Simulation summary

| Formula | Symmetry | Theory | Remark | Result |
|---|---|---|---|---|
| Ge1 Hg1 Sb2 | R-3m | PBEsol | - | volume 24.7 Å³ per atom |
| Bi1 Ca1 La1 Te1 | R3m | LDA | doubtful: the gap is so narrow that the bands may be crossed or inverted | calculated smallest direct gap 0.706 eV |
| Ba1 Bi1 | C2/m | PET-OMAD-S (machine-learned potential) | - | volume 40.5 Å³ per atom |
| Al2GaBAs4 | Pmm2 | HSEsol | - | calculated band gap 1.36 eV |